Computed values

We ran PBEsol ΔSCF on r2SCAN+rVV10 geometries on a surface Al atom (bonded to 3 O, and to F of the adsorbate; 0.5 Å above the adsorbate-free surface's top heavy atom; one of 2 alike) beside reacted WF6 (split into F4W (on Al and O) and 2 × F (on Al)) on clean α-Al2O3(0001) (adsorbed at a surface density of 0.73 × 10¹⁴ per cm²) (remark: its lab check passed, but had no case like this; its calibration, in a metal, may not carry over; other products may be lower) and found that its Al 2p3/2 XPS peak position on a binding-energy scale zeroed at the adsorbate-free surface's vacuum level and calibrated with one measured line is 78.36 eV.